Computed values

r2SCAN run on La8Ag (space group I4/mmm) finished: volume = 34 Å³ per atom
r2SCAN+rVV10 run on C16H14N3O4Re (space group #4) finished: mean Bader basin volume (N) = 13.0 Å³, mean Bader basin volume (H) = 6.5 Å³, mean Bader basin volume (Re) = 13.4 Å³, mean Bader basin volume (C) = 10.5 Å³, mean Bader basin volume (O) = 18.0 Å³